| Crystal | Symmetry | Case | Method | Remark | Result | expt. |
|---|---|---|---|---|---|---|
| sodium bismuth tungsten sulfide (NaBiW<sub>2</sub>S<sub>8</sub>) | C2/m | - | HSE | - | theoretical density 5.007 g/cm³; mean NN distance 2.339 angstrom; unit-cell parameter a 12.26 angstrom; unit cell dimension b 13.39 angstrom; lattice parameter c 8.654 angstrom; interaxial angle β in the conventional cell 126.9 ° | - |
| ReWMo2Se8 | Imm2 | - | TM | doubtful: it includes the strain energy of another functional's geometry | ΔH<sub>f</sub> -0.56 eV per atom | - |
| indium scandium nitride (InSc<sub>3</sub>N<sub>4</sub>) | R3m | under biaxial strain of +1.2% in the (0001) plane | GGA-PBEsol | - | electron effective mass m* 0.30 m_e | - |
| GeO<sub>3</sub>Sn | Cmcm | - | r²SCAN | - | mean atomic volume 13.0 Å³ per atom | - |
| V2Ti2O7 | Fd-3m | - | HSE | - | total magnetic moment per atom 0.36 μ_B/atom | - |
| copper aluminum sulfide (CuAlS<sub>2</sub>) | P6<sub>3</sub>/mmc | - | HSE | - | photon energy at which the absorption coefficient reaches 10 μm⁻¹ 3.860 eV; reflectivity R(λ = 589 nm) 18.04 %; refractive index n (λ = 589 nm) 2.477; absorption index k at 589 nm 0.000; refractive index n (λ = 193 nm) 2.836; absorption index k at 193 nm 1.044 | CuAlS2 (chalcopyrite, I-42d): refractive index = 2.4 |
| cadmium manganese telluride (Cd<sub>3</sub>MnTe<sub>4</sub>) | R3m | FM | r²SCAN | - | mean atomic volume 34.5 Å³ per atom | - |
| titanium molybdenum arsenide (TiMoAs<sub>2</sub>) | Pmc2<sub>1</sub> | uniaxially strained by -2% along [001] | GGA-PBEsol | - | average DOS within approximately ±0.2 eV of the Fermi level 0.410 states/eV per atom; energy difference ΔE with respect to the unstrained lattice 3.908 meV/atom; σ (uniaxial, tension positive) -3.741 GPa | - |
| intermetallic V<sub>10</sub>NbW | C2/m | C2/m ordering | GGA-PBEsol | - | mean atomic volume 13.6 Å³ per atom | - |
| intermetallic Zr<sub>3</sub>RuZn<sub>2</sub> | I4/mmm | I4/mmm atomic arrangement with 56% mixed pairs | GGA-PBEsol | - | ΔH<sub>f</sub> -0.37 eV per atom | - |
| copper selenide (Cu<sub>3</sub>Se<sub>2</sub>) | R32 | (0001) biaxial strain, ε<sub>∥</sub> = +3.6%, ε<sub>⊥</sub> = 0 | DFT-LDA | - | average DOS within approximately ±0.2 eV of the Fermi level 0.837 states/eV per atom | - |
| vanadium molybdenum tungsten sulfide (V<sub>2</sub>MoWS<sub>8</sub>) | Pmm2 | - | rVV10 | - | calculated E<sub>gap</sub> 0.00 eV | - |